the Langmuir–Hinshelwood step RhCl(PF3)2* + Al* → Rh(PF3)2* + AlCl* on the (211) surface of Rh precovered with 5.6 Al per nm² (1.78 nm² cell) was studied in optB88-vdW//rev-vdW-DF2 (remark: the same calculation in rev-vdW-DF2 missed its lab check on clean surfaces' barriers; an adsorbed state may be short-lived; it may split as it lands; the top lies below the separated reactants or products), where its activation barrier from the separately adsorbed reactants equals -0.03 eV.

the reaction Ru(cymene)(tmm)* + O* → Ru(cyclo[C(C(CH3)2)CHCHC(CH3)CHCH])(tmm)* + OH* on Ru(0001) precovered with 5.0 O per nm² (1.59 nm² cell, cymene: p-cymene, tmm: trimethylenemethane) was studied in rev-vdW-DF2 (remark: this method missed its lab check on clean surfaces' barriers), where its activation barrier from the separately adsorbed reactants equals 1.48 eV.